DFT (r2SCAN) run on Co2La2Si (space group C2/c) finished: modulus of rigidity = 25.7 GPa, E-modulus = 69.4 GPa, Poisson ratio (ν) = 0.35, ρ_calc = 7.17 g/cm³, bulk modulus B = 72.4 GPa, elastic anisotropy index Aᵁ = 1.5
DFT (r2SCAN) run on Zn4Au3RhLa2 (space group P-4m2) finished: modulus of rigidity = 18.2 GPa, E-modulus = 51.5 GPa, Poisson ratio (ν) = 0.41, ρ_calc = 10.2 g/cm³, bulk modulus B = 99.1 GPa, elastic anisotropy index Aᵁ = 1.5